Computed values

At the HSE12s level, Ga3Mn3PtPd2Ba3 (Cm) shows a magnetization M of 1.07 Bohr magnetons per atom.

At the PBEsol level, PrSF (P4/nmm) shows a magnetization M of 0.67 Bohr magnetons per atom.

According to r2SCAN, OsKF6 (R-3) has a magnetization M of 0.38 Bohr magnetons per atom.

At the r2SCAN level, the (101) surface of Sr3Co2O4Cl2 (I4/mmm) (7.6 Å film) shows a magnetization M of 0.46 Bohr magnetons per atom.